Computed values

Formula; Symmetry; System; Functional; Remark; Surface energy [J/m2]
BaNi2SnSb; P4/nmm; (100) surface, 4.5 Å film; PET-OMat-S (machine-learned potential); -; 0.6
CrRh2; I41/amd; (001) surface, 16.9 Å film; r²SCAN; doubtful: it includes the strain energy of another functional's geometry; 2.4
orthorhombic NiSn₂(010) surface; No. 62; d_slab = 8.0 Å; HSE06; doubtful: it includes the strain energy of another functional's geometry; 0.8
hexagonal PdAg₃(101̄1) surface; No. 194; d_slab = 10.1 Å; EAM (force field); -; 1.2
Pt4NiCu5; C2/m; (110) surface, 10.9 Å film; EAM (force field); -; 2.6
orthorhombic InGaP₂(110) surface; No. 26; d_slab = 10.3 Å; PBEsol; -; 0.6
trigonal MgLaAu₂Zn₂(112̄0) surface; No. 164; d_slab = 4.5 Å; r²SCAN; -; 1.0
monoclinic CaMgAuIn(110) surface; No. 12; d_slab = 4.1 Å; PET-OMAD-S (machine-learned potential); -; 0.8
tetragonal AuSn₅P₄(100) surface; No. 139; d_slab = 3.9 Å; HSE06; doubtful: it includes the strain energy of another functional's geometry; 0.4
Sc3Pd2; P4/mmm; (110) surface, 9.2 Å film; r²SCAN; -; 1.2
scheelite ZrGeO₄(101) surface; -; d_slab = 13.3 Å; HSE06; -; 1.6
cubic LiNi₂Si(110) surface; No. 225; d_slab = 3.9 Å; mBEEF; doubtful: it includes the strain energy of another functional's geometry; 1.3
orthorhombic BaScAuTe₃(110) surface; No. 63; d_slab = 8.3 Å; HSE06; doubtful: it includes the strain energy of another functional's geometry; 0.4
tetragonal ZrRuPdGa(100) surface; No. 119; d_slab = 4.2 Å; PBEsol; -; 1.8
orthorhombic AlSn₄(001) surface; No. 68; d_slab = 13.2 Å; PBEsol; -; 0.6
Co2Pt2Ni3; R-3m; (11-20) surface, 3.9 Å film; PBEsol; -; 2.4